- ordered Cs1.5Rb0.5Se (P-4m2), in the Cs3RbTe2 lattice: r²SCAN lowest ω_opt(Γ) (< 0 if imaginary) 20.56 1/cm, orientationally averaged electronic relative permittivity εr,∞ 3.095, long-wavelength index of refraction (isotropic average) 1.759
- CaIn2PbBr6 (R3), +3% axial strain in the [0001] direction: PBEsol lowest ω_opt(Γ) (< 0 if imaginary) 33.27 1/cm, orientationally averaged electronic relative permittivity εr,∞ 4.438, long-wavelength index of refraction (isotropic average) 2.107, signed birefringence (nε − nω) -0.026
- AcAgOSe (P4/nmm), +1.5% biaxial strain in the (110) plane, other dimensions held: r²SCAN lowest ω_opt(Γ) (< 0 if imaginary) 35.27 1/cm, orientationally averaged electronic relative permittivity εr,∞ 6.292, long-wavelength index of refraction (isotropic average) 2.508
- iron monophosphide (Cmcm): PBEsol lowest ω_opt(Γ) (< 0 if imaginary) 138.6 1/cm
- ZrMoS4 (Pm), under biaxial strain of +1.5% in the (001) plane: rVV10 lowest ω_opt(Γ) (< 0 if imaginary) 103.1 1/cm
- Sr2BeSb2 (Cmc21): r²SCAN lowest ω_opt(Γ) (< 0 if imaginary) 50.81 1/cm
- YNbO4 (C2/m): MACE-MPA-0 (machine-learned potential) lowest ω_opt(Γ) (< 0 if imaginary) -42.34 1/cm
- NiAs-type niobium monosulfide: PBEsol lowest ω_opt(Γ) (< 0 if imaginary) 154.7 1/cm
- Al3BN4 (P-43m): r²SCAN lowest ω_opt(Γ) (< 0 if imaginary) 350.2 1/cm, orientationally averaged electronic relative permittivity εr,∞ 4.489, long-wavelength index of refraction (isotropic average) 2.119, signed birefringence (nε − nω) 0.000
- In3BP4 (R3m), in the Ga3BP4 lattice: PBEsol lowest ω_opt(Γ) (< 0 if imaginary) -48.49 1/cm
- NbV3Ni8 (Immm): CHGNet 0.3.0 (machine-learned potential) lowest ω_opt(Γ) (< 0 if imaginary) -86.60 1/cm
- BaPt2As2 (I4/mmm): PBEsol lowest ω_opt(Γ) (< 0 if imaginary) 89.22 1/cm, ρph(300 K) in the ab plane 18.30 μΩ·cm, e-ph resistivity at 300 K (I ∥ c) 36.77 μΩ·cm, electron-phonon coupling constant λ 0.531, mean free path of electrons at 300 K 6.646 nm
- Ta2NbB6 (P6/mmm): SevenNet-0 (machine-learned potential) lowest ω_opt(Γ) (< 0 if imaginary) 76.34 1/cm
- Ta2W2Mo (I4mm): SevenNet-l3i5 (machine-learned potential) lowest ω_opt(Γ) (< 0 if imaginary) 83.12 1/cm
- InSbO2 (R-3m): PBEsol lowest ω_opt(Γ) (< 0 if imaginary) 70.12 1/cm
- TiNi5Al4 (P4/mmm): MACE-MPA-0 (machine-learned potential) lowest ω_opt(Γ) (< 0 if imaginary) 81.18 1/cm